Computed values

## cubic SiP2O7 in Pa-3, cubic
r2SCAN results
calculated minimum direct band gap: 6.68 eV

## LiNpClF4 in C2/m
HSE06 results
calculated minimum direct band gap: 3.62 eV

## BiCuO3 in P21/c
HSE06 results
calculated minimum direct band gap: 2.14 eV
calculated E_g (with SOC): 1.73 eV
calculated SOC-corrected minimum direct gap: 2.09 eV

## ZrSe2Br2 in P-1, triclinic
HSE06 results
calculated minimum direct band gap: 2.08 eV
calculated E_g (with SOC): 2.00 eV